Simulation summary

amorphous ternary oxide containing indium and zinc in a mole ratio of 1 to 3, O atom (of a hydroxyl; neighbours Zn at 1.96 Å (which has 4 O), Zn at 2.06 Å (4 O), In at 2.27 Å (6 O); H at 1.007 Å; 1.01 Å from the defect) at interstitial H (charge -1; as a hydroxyl; nearest metals In at 2.3 Å, Zn at 2.4 Å, Zn at 2.6 Å, In at 2.7 Å and Zn at 2.7 Å) by LAK on r2SCAN geometries (remark: such values missed their lab check; a learned potential made the glass; it may ionize in a larger cell; metals trap two of the electrons, and in HSE06 such forms are almost never as stable as charge +1) → ¹⁷O QCC (C_Q) -4.02 MHz, η (EFG) 0.31
gaseous Nb(SH)4, name: tetrakis(sulfanyl)niobium by CCSD(T)//ωB97X-D3(BJ) (remark: not checked against measurements) → ionization energy without geometry relaxation 7.71 eV, ionization energy (adiabatic) 7.27 eV, vertical first electron affinity 1.54 eV
β-N4Si3, C_Si-P_Si associate, lowest-energy configuration for each charge state by DD-r2SCAN (remark: not checked against measurements) → relaxation volume in charge state 0 -7.3 Å^3
clean CoSi2(111) surface with Si–Co–Si trilayer termination, surface Si atom (bonded to 3 Co and Si, and to N of the adsorbate; 0.1 Å above the adsorbate-free surface's top heavy atom) beside reacted SiH2(NEt2)2 (split into C8H21N2Si (on Co and Si) and H (on Co)), coverage = 0.91/nm2 by r2SCAN ΔSCF on r2SCAN+rVV10 geometries (remark: its lab check passed, but had no case like this; other products may be lower) → binding energy of the Si 2p3/2 photoemission line (zero at the Fermi level, calibrated using one measured line) 99.48 eV, ΔBE(Si 2p3/2) vs. the substrate peak 0.09 eV, initial-state Si 2p3/2 chemical shift referenced to the substrate signal 0.17 eV, relaxation contribution to the Si 2p3/2 chemical shift with respect to the substrate peak -0.08 eV
OH- and H-passivated Ge(100)-2×1 (one of each per dimer, OH lining one side of the row and H the other), N atom (in C9H24HfN3; bonded to 2 C and Hf; one of 3 alike) of the adsorbed product of the step O-H* + Hf(NEtMe)4 → O-Hf(NEtMe)3* + HNEtMe, coverage = 0.78/nm2 by r2SCAN ΔSCF on r2SCAN+rVV10 geometries (remark: its lab check passed, but had no case like this; the product may have lower forms) → N 1s BE (vs. E_vac of the adsorbate-free surface, one-point calibration to experiment) 402.28 eV
Zn-O bond-breaking reaction between H3PO4 and Zn(OH)(H2O)2-OGa(OH)2(H2O) in water (model cluster for oxides of In, Ga, Zn or Sn, including IGZO and ITO), 3 additional explicit water molecules, 1 M etchant, pathway in which the metal first binds the incoming group by LC-ωPBE-D3(BJ)/SMD//B3LYP-D4 (remark: this method missed its lab check; the metal has fewer neighbors than in many solids, so may react far more easily than its film; the metal may hold too few waters; ωB97M-V's barriers on metals are below measured ones; forms with a further bridge, which can be much lower, were left out) → activation free energy at 25 °C (largest rise from the reactants or any earlier minimum) 12.6 kJ/mol, base-10 logarithm of the per-bond Eyring rate in s⁻¹ at 25 °C and an etchant concentration of 1 mol L⁻¹ 10.6
hydroxylated monoclinic HfO2(-111), with 2.3 terminal OH and 2.3 bridging OH per nm², C atom (in C6H16HfN2; bonded to 3 H and C; C-C 1.52 Å) of the adsorbed product of the step O-H* + O-Hf(NEtMe)3* → (O)2Hf(NEtMe)2* + HNEtMe (earlier: Hf(NEtMe)4 binds at O-H and loses NEtMe as HNEtMe), coverage 0.76 per nm² by r2SCAN ΔSCF on r2SCAN+rVV10 geometries (remark: its lab check passed, but had no case like this; the product may have lower forms) → C 1s BE (vs. E_vac of the adsorbate-free surface, one-point calibration to experiment) 289.97 eV
the reaction RhO(hfac)* → Rh(hfac)* + O* on Rh(211), hfac: hexafluoroacetylacetonate by harmonic transition-state theory on RPBE//rev-vdW-DF2 (remark: the barrier may be far too high, as the path may not begin at the reactant's lowest pose; no saddle was found on the path) → 200 °C forward rate constant, log10(k/s⁻¹) 9.2, 300 °C forward rate constant, log10(k/s⁻¹) 10.0, 400 °C forward rate constant, log10(k/s⁻¹) 10.7, log10 of the site-normalized backward rate constant in s⁻¹ at unit coverages, 300 °C 6.5
wurtzite AlN alloyed with Lu at 8.33% of the cation sites, (0001) thin film under -1% biaxial strain, one quasirandom Al44Lu4N48 supercell, monodomain state by r2SCAN+rVV10 (remark: not checked against measurements) → stress-form piezoelectric constant (e33) 1.49 C/m2, stress-form piezoelectric constant (e31) -0.69 C/m2, stress-form piezoelectric constant (e15) -0.38 C/m2, piezoelectric stress constant e31,f of a clamped thin film -1.19 C/m2
defect complex of Ge_Zn and H near the interface of amorphous Al2O3 on amorphous InGaZn4O7, in the amorphous InGaZn4O7, 2.3 Å away from interface 1 by HISS (remark: one site in one model; its depth differs with its charge; not checked against measurements) → ΔE_pass relative to H2 molecules, EF at mid-gap of a-InGaZn4O7 (negative = exothermic) -0.74 eV
OsOCl4⁺ → OsCl4⁺ + O (gas phase) by ωB97M-V//ωB97X-D3(BJ) (remark: not checked against measurements; far from the other functionals) → energy change on dissociation at 0 K 3.11 eV
bare α-Al2O3(0001), surface O atom (bonded to 2 Al, and to C of the adsorbate; 0.3 Å above the adsorbate-free surface's top heavy atom) beside intact adsorbed hexafluoroacetylacetone (enol), coverage 0.73 per nm² by PBEsol ΔSCF on r2SCAN+rVV10 geometries (remark: its lab check passed, but had no case like this; at best metastable, as a reacted form is lower; a bond of the surface opens) → O 1s BE (vs. E_vac of the adsorbate-free surface, one-point calibration to experiment) 537.46 eV, ΔBE(O 1s) vs. the substrate peak 2.00 eV
electron-impact dissociative attachment of HfFCl3 gas forming HfFCl2 and Cl⁻ by B2GP-PLYP-D3(BJ)//ωB97X-D3(BJ) (remark: not checked against measurements) → 0 K thermochemical threshold energy 1.75 eV
organosilicate glass (SiCOH) in porous form (methyl:Si = 2:3, cell formula Si27C18O45H54), one HCl molecule, lowest-energy site in one cell, centered 3.08 Å from the nearest atom of the pristine glass, shortest contact H–O 1.89 Å by r2SCAN+rVV10 (remark: not checked against measurements; the glass is a bond-switching model) → energy of solution from the gas phase (negative if energetically favourable) -0.42 eV, zero-point energy (ZPE) contribution to the energy of solution 0.05 eV
the (411) twin boundary in rutile SnO2 by r²SCAN (remark: not checked against measurements; a lower structure may exist) → ideal work of separation referenced to relaxed pristine surfaces 1.62 J/m2
the gas-phase dissociative electron attachment e⁻ + Hdmae → CH2NMe2 + CH2OH⁻, parent molecule: 2-dimethylaminoethanol by ωB97M-V//ωB97X-D3(BJ) (remark: not checked against measurements) → 0 K thermochemical threshold energy 3.56 eV